Computed values

1. hydrogen-covered Si(001) (2×1 reconstruction, lateral strain −3.0%), neutral S atom on Si's site, 2.22 nm² cell: r2SCAN+rVV10 (remark: a carrier lies partly on the slab's underside; a state is metallic, and so sensitive to the k-mesh) Hirshfeld charge of the S atom (in the top atomic layer, without that site's H) -0.01 e